First-principles data

With SCAN+rVV10, we obtain for LiH$_2$AsOF$_6$ in Imma, orthorhombic a computed largest gap near E$_F$ of 5.615 eV and a computed energy gap between occupied and unoccupied states of 5.615 eV. With r2SCAN+SOC, we obtain for the (010) surface plane of ordered ScPtGa$_{1.5}$Al$_{0.5}$ in Cm, monoclinic (8.4 Å thick film) a work function Φ of 4.4 eV. With HSE06, we obtain for the (11$\bar{2}$0) surface plane of NaLi$_4$NBr$_2$ in R$\bar{3}$m, rhombohedral (3.8 Å thick film) an IP of 3.9 eV. Calculations on the (11$\bar{2}$0) surface plane of Mg$_3$Y$_4$Bi in R$\bar{3}$m, rhombohedral (10.6 Å thick film) with r2SCAN yield an E$_{surf}$ of 0.9 J/m2. With MACE-MPA-0 (machine-learned potential), we obtain for iron on the platinum site in LaPtPdGa$_2$ in Cmme, orthorhombic (1/6 substitution) (remark: doubtful) a substitutional energy of 2.2 eV. With LDA, we obtain for a (001) film of ScNbGe (about 7 Å thick (on the ordered crystal's own axes), with Sb for the outermost Sc) (remark: doubtful) a near-Fermi-level density of states (DOS, window half-width ≈ 0.2 eV) of 0.463 states/eV per atom. Calculations on a neutral magnesium-on-gallium antisite defect (site 2 of 2) in Mg$_3$Ga$_2$Si$_3$N$_8$ in P$\bar{4}$, tetragonal (supercell of 32 atoms) with r2SCAN yield a mean radial displacement of the defect's first coordination shell (positive outward) of 0.065 Å and a greatest distance moved by any host atom of 0.066 Å. Calculations on Fr2MgSeS in Ima2 with PBEsol yield a heat of formation of -1.2 eV per atom.